Simulation summary

- Ti(C5H5)2Cl2(s), molecular crystal, P-1 symmetry, primitive-cell Z = 4, hypothetical structure with the Zr analogue as template: rev-vdW-DF2 (remark: this method missed its lab check on differences between like compounds) zero-point energy change on sublimation -2.7 kJ mol⁻¹